DFT results

Within r2SCAN+rVV10 with HSE06 band edges, Al on Sn's site in Ag2ZnSnTe4 in I-4 (in the growth that favours it most) is found to have a formation energy with the Fermi level at midgap of 0.02 eV.